DFT results

compound & case & method & remark & result \\
\hline
α-cristobalite SiO2(101) with 4.9 single silanols per nm² & surface O atom (bonded to Si, and to Zr of the adsorbate; 0.4 Å below the adsorbate-free surface's top heavy atom) beside the adsorbed product of the step Zr-O-H* + HfCl4 → Zr-O-HfCl3* + HCl (earlier: ZrCl4 binds at O-H and loses Cl as HCl, then H2O replaces the grafted group's Cl with OH, releasing HCl (three times)), coverage 0.61 per nm² & r²SCAN ΔSCF on r²SCAN+rVV10 geometries & its lab check passed, but had no case like this; the product may have lower forms & E$_{B}$(O 1s) (adsorbate-free surface E$_{vac}$ = 0, calibrated to one experimental line) 537.29 eV; binding energy offset of the oxygen 1s photoemission peak from the substrate's own peak -0.69 eV; initial-state O 1s chemical shift referenced to the substrate signal 0.02 eV; final-state relaxation term in BE(O 1s) − BE(substrate O 1s) -0.71 eV \\
bare monoclinic HfO2(-111) & surface O atom (bonded to 2 Hf, and to Hf of the adsorbate; level with the adsorbate-free surface's top heavy atom) beside the adsorbed product of the step HfCp(NMe2)3 → Hf(C5H5)(NMe2)2* + NMe2*, coverage 0.76 per nm² & HSE06 ΔSCF on r²SCAN+rVV10 geometries & its lab check passed, but had no case like this; the product may have lower forms & E$_{B}$(O 1s) (adsorbate-free surface E$_{vac}$ = 0, calibrated to one experimental line) 535.20 eV; binding energy offset of the oxygen 1s photoemission peak from the substrate's own peak -0.29 eV \\